Calculated properties

[optB88-vdW] CrMo8W (#2) (remark: doubtful: it includes the strain energy of another functional's geometry): alloy formation enthalpy from the I4/m parent compounds Mo4Cr and Mo4W = 5.964 meV atom⁻¹